First-principles data

## CoNiSe2 (P-3m1, trigonal), +2% biaxial strain parallel to (0001)
DFT-r2SCAN results
density of states within about 0.2 eV of the Fermi level: 0.790 states/eV per atom
mean Fermi velocity: 3.420 10⁵ m/s

## ordered TiW0.5Mo0.5Si2 (Pm, monoclinic), +3% biaxial strain parallel to (001)
RPBE results
density of states within about 0.2 eV of the Fermi level: 0.440 states/eV per atom

## manganese disilicide (I4/mcm, tetragonal)
DFT-PBE results
density of states within about 0.2 eV of the Fermi level: 0.621 states/eV per atom
shear modulus (Hill average): 114.9 GPa
Young's modulus (Hill average): 284.9 GPa
elastic constant C11: 375.3 GPa
elastic constant C12: 90.89 GPa
elastic constant C13: 87.09 GPa

## theta-tantalum(III) nitride (P-6m2, hexagonal), +1.5% biaxial strain parallel to (0001)
PBE+SOC results
density of states within about 0.2 eV of the Fermi level: 0.023 states/eV per atom

## CaBe2Ge2-type ThNi2P2, +0.75% biaxial strain parallel to (100)
DFT-PBEsol results
density of states within about 0.2 eV of the Fermi level: 0.452 states/eV per atom
energy relative to the unstrained cell: 1.307 meV/atom
mean in-plane stress, positive in tension: 1.908 GPa

## ordered Ge0.5Sn0.5S0.5Se0.5 (Amm2, orthorhombic), at 6 GPa
DFT-PBEsol results
density of states within about 0.2 eV of the Fermi level: 0.031 states/eV per atom

## Pt3NiAl4 (R3, rhombohedral), under biaxial strain of +1% in the (0001) plane, other dimensions fixed
DFT-r2SCAN results
density of states within about 0.2 eV of the Fermi level: 0.187 states/eV per atom
energy relative to the unstrained cell: 3.882 meV/atom
mean in-plane stress, positive in tension: 4.289 GPa

## TaMoSSe3 (P3m1, trigonal), +2% biaxial strain parallel to (0001)
r²SCAN+rVV10 results
density of states within about 0.2 eV of the Fermi level: 0.426 states/eV per atom

## ZrTa4C5 (R-3m, rhombohedral), at 15 GPa
DFT-PBEsol results
density of states within about 0.2 eV of the Fermi level: 0.266 states/eV per atom

## MgMo4Al (C2/m, monoclinic), -1.2% biaxial strain parallel to (001)
DFT-PBE results
density of states within about 0.2 eV of the Fermi level: 0.787 states/eV per atom

## InLiO (P4/mmm, tetragonal), -0.75% biaxial strain parallel to (001)
DFT-r2SCAN results
density of states within about 0.2 eV of the Fermi level: 0.121 states/eV per atom
energy relative to the unstrained cell: 1.059 meV/atom
mean in-plane stress, positive in tension: -1.320 GPa

## W6NiZn (Pm-3, cubic), constrained to the Ta6NiZn lattice
DFT-PBE results
density of states within about 0.2 eV of the Fermi level: 0.924 states/eV per atom

## Co2HfSi2 (I4/mmm, tetragonal)
TPSS results
density of states within about 0.2 eV of the Fermi level: 0.466 states/eV per atom

## TaWMo2N4 (P3m1, trigonal), ε_[0001] = -0.5%, uniaxial
DFT-PBE results
density of states within about 0.2 eV of the Fermi level: 0.345 states/eV per atom

## Li2AgPb (F-43m, cubic)
DFT (LDA) results
density of states within about 0.2 eV of the Fermi level: 0.267 states/eV per atom
mean Fermi velocity: 10.10 10⁵ m/s

## Co3Al4 (C2/m)
DFT-r2SCAN results
density of states within about 0.2 eV of the Fermi level: 0.469 states/eV per atom

## HfCoSi4 (Amm2, orthorhombic)
PW91 results
density of states within about 0.2 eV of the Fermi level: 0.512 states/eV per atom

## elemental selenium (Pm-3m, cubic), +3.6% biaxial strain parallel to (001)
r²SCAN+D3(BJ) results
density of states within about 0.2 eV of the Fermi level: 0.524 states/eV per atom
mean in-plane stress, positive in tension: 4.445 GPa

## TiMoN2 (P-3m1, trigonal), +1.5% biaxial strain parallel to (0001)
DFT-PBEsol results
remark: doubtful
density of states within about 0.2 eV of the Fermi level: 0.302 states/eV per atom

## TiMoNb3Ru5 (Pm, monoclinic), ε_[100] = +3%, uniaxial
DFT-PBE results
density of states within about 0.2 eV of the Fermi level: 0.748 states/eV per atom
energy relative to the unstrained cell: 9.772 meV/atom
uniaxial stress, positive in tension: 6.498 GPa

## Hf2CN (R-3m, rhombohedral), +1% biaxial strain parallel to (11-20)
DFT-PBEsol results
density of states within about 0.2 eV of the Fermi level: 0.225 states/eV per atom
mean Fermi velocity: 8.988 10⁵ m/s
energy relative to the unstrained cell: 4.133 meV/atom
mean in-plane stress, positive in tension: 5.693 GPa

## antiperovskite Ni3ZnN, constrained to the Mn3ZnN lattice
DFT (LDA) results
density of states within about 0.2 eV of the Fermi level: 0.700 states/eV per atom
largest spin moment on one atom: 0.000 μB

## 1T-NiTe2 (P-3m1)
DFT-PBEsol results
density of states within about 0.2 eV of the Fermi level: 0.560 states/eV per atom
mean Fermi velocity: 5.760 10⁵ m/s

## HgSiBi2 (P3m1, trigonal)
DFT-PBEsol results
density of states within about 0.2 eV of the Fermi level: 0.514 states/eV per atom
mean Fermi velocity: 4.563 10⁵ m/s

## zirconium monosilicide (Cmmm, orthorhombic), constrained to the TiSi lattice
DFT (LDA) results
density of states within about 0.2 eV of the Fermi level: 0.343 states/eV per atom

## Zn3Ge2 (P4/mbm), at 8 GPa
DFT (LDA) results
density of states within about 0.2 eV of the Fermi level: 0.344 states/eV per atom

## TaNbN2 (P-6m2)
DFT-PBEsol results
density of states within about 0.2 eV of the Fermi level: 0.190 states/eV per atom
mean Fermi velocity: 4.578 10⁵ m/s

## NbVS4 (P-6m2)
PBE+D3(BJ) results
density of states within about 0.2 eV of the Fermi level: 0.626 states/eV per atom
spin polarisation near the Fermi level: -19.51 %
largest spin moment on one atom: 0.812 μB

## Sn3CGe2 (I-4m2, tetragonal)
r²SCAN+rVV10 results
density of states within about 0.2 eV of the Fermi level: 0.102 states/eV per atom

## W5Co (Cmmm, orthorhombic), at 7.5 GPa
DFT-PBEsol results
density of states within about 0.2 eV of the Fermi level: 0.909 states/eV per atom
spin polarisation near the Fermi level: -18.61 %
largest spin moment on one atom: 1.157 μB

## ordered Ir2Ge0.5Si0.5 (R-3m, rhombohedral)
DFT-PBE results
density of states within about 0.2 eV of the Fermi level: 0.861 states/eV per atom

## L21 Co2FeAl, ε_[001] = +0.5%, uniaxial
DFT-PBE results
remark: doubtful
density of states within about 0.2 eV of the Fermi level: 0.254 states/eV per atom
spin polarisation near the Fermi level: 71.30 %